First-principles data

PBE0-D3(BJ)/SMD//B3LYP-D4 with no outer waters and a literature proton hydration energy predicts that [B(H3SiO4)(OH)2](aq) + H2O ⇌ [B(H3SiO4)(OH)3]⁻(aq) + H⁺(aq) (ligand, in any protonation state: silicate) (remark: the same calculation in ωB97M-V/SMD missed its lab check; the method's mean absolute error on like measurements is 4.1 log units) has a dissociation constant (pKa, 25 °C) of 11.6. r²SCAN ΔSCF on r²SCAN+rVV10 geometries predicts that a Cl atom (bonded to Si; one of 4 alike) of intact adsorbed Si2Cl6 on bare (10-10) face of AlN (adsorbed at a surface density of 1.08 × 10¹⁴ per cm²) (remark: its lab check passed, but had no case like this; at best metastable, as a reacted form is lower) has a Cl 2p3/2 BE (vs. E_vac of the adsorbate-free surface, one-point calibration to experiment) of 205.93 eV. hybrid DFT (HSE06) predicts that a Ge dangling bond with three Ge back-bonds in the near-interface region of Ge(001) covered by Al2O3 (0.6 Å into the Ge from interface 2, the lower (001) face of Ge against Al2O3, total charge 0, reaction: among the atoms of Ge• + HCl, a step that breaks O-Al, Al-Cl, O-H and Al-Cl and forms Ge-Cl, Ge-H and Al-O) (remark: one path at one site in one model; a more direct path may be much lower; not checked against measurements) has an ETS − EIS of 2.86 eV and a reverse reaction barrier of 0.76 eV. LAK on r²SCAN geometries predicts that an O atom (bonded to 1 In and 3 Zn at 1.97 to 2.07 Å) in a-In-Zn-O (cation ratio In:Zn = 1:3) (quenched sample no. 7, free of defects) (remark: such values missed their lab check; a learned potential made the glass) has a ¹⁷O QCC (C_Q) of -3.15 MHz.